Calculations on the point defect Ti$_{Zr}^{×}$ (site 1 of 3) in Zr$_5$TiN$_6$ (space group P-3m1) (36-atom simulation cell, with respect to the elemental phases) with DFT-HSE06 (remark: doubtful: it includes the strain energy of another functional's geometry) yield a formation energy of 0.41 eV.